Simulation summary

formula, case, theory, remark, thermodynamic charge-state transition energy (+1/0) measured from the valence band top of amorphous In2O3 [eV], thermodynamic charge-state transition energy (0/-1) measured from the valence band top of amorphous In2O3 [eV]
O vacancy with added N near the amorphous HfO2/amorphous In2O3 interface, "d_int = 1.0 Å (in a-HfO2, from interface #1)", TASK, one site in one model; a metastable level in HSE06; the same calculation in HSE06 missed its lab check, 1.06, 0.89